{"formula": "LiH", "sg": "Fm-3m", "case": "at 20 GPa", "xc": "PET-OMAD-S (machine-learned potential)", "longitudinal sound speed in the polycrystalline material [km s⁻¹]": 15.80, "transverse acoustic velocity vT in polycrystalline form [km s⁻¹]": 9.007, "Debye temperature ΘD from the average sound velocity [K]": 1674, "measured": "LiH (Fm-3m) at ambient pressure: longitudinal speed of sound 10.05 km/s (polycrystal, 298 K, 7Li isotope, ultrasound), transverse speed of sound 6.75 km/s (polycrystal, 298 K, 7Li isotope, ultrasound), Debye temperature 1190 K (calorimetric, 7LiH, low-temperature value)"}
{"formula": "B4P3N", "sg": "Cm", "xc": "DFT (PBEsol)", "longitudinal sound speed in the polycrystalline material [km s⁻¹]": 11.46, "transverse acoustic velocity vT in polycrystalline form [km s⁻¹]": 7.216, "Debye temperature ΘD from the average sound velocity [K]": 1094}
{"formula": "hawleyite (CdS)", "case": "(111)-plane biaxial strain: -1%", "xc": "DFT (PBEsol)", "longitudinal sound speed in the polycrystalline material [km s⁻¹]": 4.221, "transverse acoustic velocity vT in polycrystalline form [km s⁻¹]": 1.867, "Debye temperature ΘD from the average sound velocity [K]": 215.9, "measured": "unstrained CdS (P63mc): longitudinal speed of sound 4.47 km/s, transverse speed of sound 1.8 km/s (300 K), Debye temperature 215 K (from elastic constants, low-temperature limit, T = 0)"}
{"formula": "galena (PbS)", "sg": "Fm-3m", "case": "at 2 GPa", "xc": "DFT (PBEsol)", "longitudinal sound speed in the polycrystalline material [km s⁻¹]": 3.785, "transverse acoustic velocity vT in polycrystalline form [km s⁻¹]": 2.077, "Debye temperature ΘD from the average sound velocity [K]": 236.0, "measured": "PbS (Fm-3m) at ambient pressure: transverse speed of sound 1900 m/s (300 K, ultrasonic pulse-echo); PbS (NaCl type, Fm-3m) at ambient pressure: longitudinal speed of sound 3460 m/s; PbS (cubic, Fm-3m) at ambient pressure: Debye temperature 227 K (single crystal)"}
{"formula": "cubic SrF₂", "case": "under an applied pressure of 6 GPa", "xc": "PET-OMAD-S (machine-learned potential)", "longitudinal sound speed in the polycrystalline material [km s⁻¹]": 5.630, "transverse acoustic velocity vT in polycrystalline form [km s⁻¹]": 2.861, "Debye temperature ΘD from the average sound velocity [K]": 388.8, "measured": "SrF2 (Fm-3m) at ambient pressure: longitudinal speed of sound 5.228 km/s (260 K, Hill average of single-crystal elastic constants), transverse speed of sound 2.845 km/s (300 K, Hill average of single-crystal elastic constants); SrF2 (fluorite, Fm-3m) at ambient pressure: Debye temperature 374.7 K (298 K, from elastic constants, Hill average of single-crystal constants, ultrasonic pulse)"}
{"formula": "SiC", "sg": "P3m1", "xc": "DFT (PBEsol)", "longitudinal sound speed in the polycrystalline material [km s⁻¹]": 12.09, "transverse acoustic velocity vT in polycrystalline form [km s⁻¹]": 7.607, "Debye temperature ΘD from the average sound velocity [K]": 1144, "measured": "SiC (3C, F-43m): Debye temperature 1200 K; SiC (P63mc): transverse speed of sound 7.64 km/s (ceramic, pressureless sintered Enhanced Hexoloy, residual porosity, density 3.156 g/cm3, ultrasonic); SiC (α, P63mc): longitudinal speed of sound 12.06 km/s (ceramic, 1% voids, 3.177 g/cm3)"}
{"formula": "scandium aluminum nitride (ScAl₂N₃)", "sg": "I-4m2", "case": "-1% uniaxial deformation along [110]", "xc": "DFT (PBEsol)", "longitudinal sound speed in the polycrystalline material [km s⁻¹]": 9.015, "transverse acoustic velocity vT in polycrystalline form [km s⁻¹]": 4.530, "Debye temperature ΘD from the average sound velocity [K]": 667.5}
{"formula": "B3 BeTe", "case": "under an applied pressure of 6 GPa", "xc": "PET-OMAD-S (machine-learned potential)", "longitudinal sound speed in the polycrystalline material [km s⁻¹]": 4.963, "transverse acoustic velocity vT in polycrystalline form [km s⁻¹]": 2.733, "Debye temperature ΘD from the average sound velocity [K]": 332.4}